Computed values

When trigonal Pt$_{2}$Ga$_{3}$ (P$\bar{3}$m1) is calculated with DFT-HSE06, the formation enthalpy is -0.76 eV/atom.